Calculated properties

With r2SCAN+rVV10, we obtain for triclinic C₁₀H₁₄MnO₉ (space group P1̄) a shortest H–O bond length of 0.97 Å, a shortest H–C bond length of 1.08 Å, a shortest C–O bond length of 1.25 Å and a shortest Mn–O bond length of 2.12 Å.
With r2SCAN meta-GGA, we obtain for orthorhombic ScCu₂Zn₅ (space group Immm) a shortest Cu–Zn bond length of 2.44 Å and a shortest Sc–Cu bond length of 2.82 Å.
With r2SCAN meta-GGA, we obtain for orthorhombic CuGaSeS (space group I2₁2₁2₁) a shortest Cu–S bond length of 2.28 Å, a shortest Ga–S bond length of 2.32 Å and a shortest Ga–Se bond length of 2.41 Å.
Calculations on Pt5AgSi (space group P4/mmm) with r2SCAN meta-GGA yield a shortest Pt–Si bond length of 2.44 Å and a shortest Pt–Ag bond length of 2.78 Å.
Calculations on monoclinic Li₅Mn₅O₁₂ (space group C2/m) with r2SCAN+U yield a shortest Mn–O bond length of 1.89 Å and a shortest Li–O bond length of 1.92 Å.
With r2SCAN meta-GGA, we obtain for orthorhombic Mg₂CoNiAs₂ (space group Ibam) a shortest Co–As bond length of 2.40 Å, a shortest Ni–As bond length of 2.45 Å and a shortest Mg–As bond length of 2.70 Å.
Calculations on orthorhombic CaAuGe₂ (space group Cmcm) with r2SCAN meta-GGA yield a nearest-neighbour Ge–Ge distance of 2.45 Å, a shortest Au–Ge bond length of 2.47 Å and a shortest Ca–Au bond length of 3.25 Å.
Calculations on tetragonal Bi₂CdO₂Se₂ (space group P4₂/nmc) with r2SCAN meta-GGA yield a shortest Bi–O bond length of 2.32 Å and a shortest Cd–Se bond length of 2.66 Å.